First-principles data

formula	symmetry	system	functional	remark	result
α-AlF3(01-12) at its fivefold site	-	reaction Al(CO)* + 3 F* → Al vacancy + AlF3(CO)(g) at a top Al atom (originally bonded to 5 F), 1.92 nm² cell	rev-vdW-DF2//r²SCAN+rVV10	not checked against measurements	energy to desorb the etch product 4.99 eV
gaseous TaCl3Br2	-	name: dibromotrichlorotantalum	ωB97X-D3(BJ)	-	minimum Ta–Cl distance between central atom and ligand 2.267 angstrom; longest centre–ligand distance r_max(Ta–Cl) 2.310 angstrom; tantalum–bromine distance (centre to ligand) 2.415 angstrom; angle Br-Ta-Br 119 degrees; smallest angle subtended at tantalum by its bromine and chlorine neighbours 90 degrees; maximum Br–Ta–Cl valence angle 120 degrees
transition state for diffusion of H into the Si-terminated MnP-type RhSi(011) surface	-	axes b < a < c, 1.3 H atoms/nm², between its most stable site up to 2.15 Å deep and that 2.15 to 4.3 Å deep	rev-vdW-DF2	-	maximum relaxation distance of any host atom 0.25 angstrom; strain energy in the host matrix 0.34 eV
Ge-doped In2O3 (Ia-3, 9.5×10²⁰ cm⁻³, 3.12% of In sites substituted)	-	neutral dopants periodically arranged on sites of symmetry -3 with 6-fold oxygen coordination, undoped lattice constants from r2SCAN, SOC omitted	HSE06 on r²SCAN geometries	this method missed its lab check; another form is close in energy, and other methods may prefer it	Fermi energy referenced to the VBM 3.621 eV; absorption-edge blueshift 1.046 eV; conduction-electron optical mass m_opt 0.370 m_0; ħω_p 1.88 eV
RhAl	Pm-3m, no. 221	-	RPBE on rescaled r²SCAN geometries	not checked against measurements	bulk ballistic conductance per unit area along [011] at 300 K 0.420 ×10¹⁵ S/m²
Hf0.5Zr0.5O2 in the polar orthorhombic Pca2_1 phase	-	(111) film, biaxial strain ε = -1%, one quasi-random cation arrangement in a Hf16Zr16O64 cell	DFT-LDA	not checked against measurements	⟨ε^S⟩, static relative permittivity 22.1; ε⊥ (static, normal to the film plane, fixed strain) 22.8; mean optical dielectric constant 5.34; long-axis (a) static dielectric constant, strain-clamped 19.6; clamped static relative permittivity along b 24.2; polar-axis (c) static dielectric constant, strain-clamped 22.5
WSi2	I4/mmm, no. 139	isolated [110] wire in vacuum, 1.65 nm in diameter,, modeled as a periodic W24Si48 cell of 72 atoms	RPBE on rescaled r²SCAN geometries	this method missed its lab check on elements' work functions	Φ 4.35 eV
SiHF(ads) → SiH(ads) + F(ads) on the Ir(111) surface	-	-	rev-vdW-DF2	this method missed its lab check	activation energy from the adsorbed reactant 1.14 eV
silicon-rich hydrogenated amorphous silicon nitride (SiN:H) with 13% H (modelled as Si52N56H16)	-	reaction Si-N + H2O → Si-OH + H-N of one molecule with one Si-N bond, at one 1.73 Å bond picked as typical, with the attacked Si bonded to 1 H, 2 N and 1 Si, and the leaving N to 3 Si at angles of 108° and 127° to the bond	transition-state theory on r²SCAN+rVV10	not checked against measurements; the glass is a bond-switching model; other bonds change too; includes the molecule's move from another atom, where it may react more easily; the attacked bond doesn't fully break; no tunnelling or back reaction	log10(A/s⁻¹) at 25 °C (ZPE term included in A) 14.8; log₁₀ k (k in s⁻¹, from the reactant complex, 400 °C) -0.8; log10(A/s⁻¹) at 400 °C (ZPE term included in A) 13.6; log₁₀ k (k in s⁻¹, from the reactant complex, 900 °C) 5.0; log10(A/s⁻¹) at 900 °C (ZPE term included in A) 13.3
polar orthorhombic (Pca21) HfO2 with Sc on 6.25% of the cation sites and Nb on 6.25% of the cation sites	-	stress-free, Hf28Sc2Nb2O64 SQS supercell, one configuration	HSE06 hybrid DFT	not checked against measurements	calculated energy gap (counting any defect levels) 4.80 eV
interstitial H near the interface of amorphous HfO2 on amorphous InGa3Zn2O8	-	4.9 Å into the amorphous InGa3Zn2O8 from interface 1, bonded to 1 O at charge +1, bonded to 1 Ga + 1 Zn at charge -1	TASK	one site in one model; a charge may be bound only by the small cell; its depth differs with its charge; the same calculation in HSE06 missed its lab check	Hubbard U of the defect level, U_eff, with q = 0 as the middle charge state -4.66 eV
Sr substituting for Hf paired with an O vacancy at the 180° domain wall on (010) in polar orthorhombic (Pca2₁) Hf0.5Zr0.5O2	-	charge state 0, 3-fold O site, defect positions (0, 0, 0) and (0.25, -0.25, 0.25) in the cell of the nonpolar parent phase, alternating cation layers along c, tetragonal pattern and polar-layer registry preserved, 1 defect/53 Å² of wall	r²SCAN+rVV10	the defect changes its form as the wall passes	minimum Sr bond length at the lowest-energy domain-wall site 2.36 angstrom; Bader charge on Sr at the lowest-energy domain-wall site 1.60 e; d_min(Sr) in the preferred domain 2.38 angstrom; net Bader charge of Sr in the lower-energy domain 1.59 e